DFT results

RPBE predicts that diffusion of the pair of substitutional Ni and a vacancy on Si sites along the (114)[1-10] symmetric tilt grain boundary in C11b MoSi2 (remark: not checked against measurements; may be too low, as the bulk's cell is small) has an E_segr vs the same defect in bulk MoSi2 (<0 = bound) of -4.88 eV.